DFT results

r2SCAN with HSE06 band edges predicts that Ta on Mo's site in Cu2MoO4 (Fddd) has an acceptor ionization energy (0/-1) of 0.10 eV.